Computed values

Compound	Symmetry	System	Theory	Remark	Result
HfZr4Ti2N7	R3m	C substituting for N (site 2 of 7), 14.3% C	SOGGA11	-	D(E) averaged from about 0.4 eV below to about 0.4 eV above E<sub>F</sub> 0.346 states/eV per atom
InAlSb<sub>2</sub>	R3m, no. 160	Ge<sub>Al</sub> center (site 2 of 2), 1/8 substitution	DD-r²SCANH	doubtful	total spin moment per cell 0.251 Bohr magnetons; largest atomic spin magnetic moment 0.032 Bohr magnetons
VW<sub>4</sub>CN<sub>4</sub>	P3m1, no. 156	W<sub>V</sub><sup>×</sup> center, 40-atom host supercell	r2SCAN	doubtful: the cells may differ in a second way, such as a distortion that only some of them made, so their differences needn't come from the stated change	D(E) averaged from about 0.4 eV below to about 0.4 eV above E<sub>F</sub> 0.385 states/eV per atom
Ir<sub>2</sub>Co<sub>2</sub>PtAl<sub>5</sub>	C2/m, no. 12	V<sub>Al</sub><sup>×</sup> center (next to 6 Al, 3 Co, 3 Ir and 2 Pt), 30-atom host supercell	PBEsol	doubtful: it relaxed to a cell whose proportions differ from the given one's by over 8%	D(E) averaged from about 0.4 eV below to about 0.4 eV above E<sub>F</sub> 0.400 states/eV per atom